Calculated properties

Within ωB97X-D3(BJ), the gas-phase NbH3Cl2···BH3 adduct formed prior to ligand exchange to NbH4Cl and BH2Cl (2S+1 = 1) is found to have a H–B Mayer BO (additional inter-reactant bond) of 0.66 and a Hirshfeld fragment charge (first reactant) of 0.07 e.